Simulation summary

Calculations on MgSrH2F2 in Cmc2_1 with optB86b-vdW yield a density ρ of 3.21 g cm⁻³ and an energy above the convex hull of competing phases of 25 meV atom⁻¹.

With vdW-DF-cx, we obtain for InK2Br3 in Immm a density ρ of 3.37 g cm⁻³ and an energy above the convex hull of competing phases of 19 meV atom⁻¹.